Simulation summary

[DFT-r2SCAN] Y2Fe2In [P2/m]: a-axis length = 3.693 angstrom, cell length b = 4.157 angstrom, unit-cell edge length c = 6.984 angstrom, volumetric mass density = 6.483 g/cm3, mean nearest-neighbour (NN) spacing = 2.570 angstrom, mean interatomic distance between indium and its 2 nearest neighbouring atoms = 2.879 angstrom
[DFT-r2SCAN] La2Cu6P3 [P-62m]: average volume per atom = 16 Å³/atom
[LDA (VWN)] Pb2Lu [I4/mmm]: D(E) averaged from about 0.2 eV below to about 0.2 eV above EF = 0.934 states/eV per atom, mean carrier speed at the Fermi energy = 5.930 10⁵ m/s
[DFT-HSE06] Cd2GeAs4 [Pnma], Ga on the As site (Ga_As) (3-fold site), substitution level 1/16: computed max. energy gap near EF = 0.621 eV, computed E_LUMO − E_HOMO = 0.621 eV
[vdW-DF-C09] MoCu2O5 [C2/m]: D(E) averaged from about 0.4 eV below to about 0.4 eV above EF = 0.421 states/eV per atom, spin polarization ratio near the Fermi energy = -6.33 %, largest single-site spin moment (m_max) = 0.367 μB
[DFT-PBEsol] AuAsTe [Cm]: a-axis length = 7.376 angstrom, cell length b = 3.990 angstrom, unit-cell edge length c = 4.697 angstrom, volumetric mass density = 9.597 g/cm3, mean nearest-neighbour (NN) spacing = 2.606 angstrom, lattice parameter β (conventional cell) = 90.31 deg
[optB88-vdW] Pt3Mg2Si [R-3m] (remark: doubtful: the average over energy may be far from the value at the Fermi level itself, and can even change the other way): D(E) averaged from about 0.4 eV below to about 0.4 eV above EF = 0.259 states/eV per atom
[DFT-PBEsol] (001)-oriented ZnNi2Y surface [Pmma], thickness t = 6.5 Å: D(E) averaged from about 0.2 eV below to about 0.2 eV above EF = 0.618 states/eV per atom
[DFT-HSE06] Mg3SeTe2 [Cm]: average volume per atom = 31 Å³/atom
[DFT-PBEsol] Ca2YAu3 [Cmmm], neutral Y-on-Ca antisite, 24-atom cell: D(E) averaged from about 0.4 eV below to about 0.4 eV above EF = 0.587 states/eV per atom
[DFT-PBEsol] MgAlGaSe2Te2 [C2]: longitudinal sound velocity vl (polycrystalline) = 3.516 km/s, aggregate shear-wave velocity VS = 1.946 km/s, Debye temperature ΘD from the average sound velocity = 211.7 K
[DFT-r2SCAN] monoclinic lanthanum tantalate, Cd on the Ta site (Cd_Ta), substitution level 1/4: a-axis length = 7.656 angstrom, cell length b = 5.615 angstrom, unit-cell edge length c = 7.948 angstrom, ⟨d⟩ from the doped site to its 6 NNs = 2.207 angstrom, volume change per atom = 2.803 %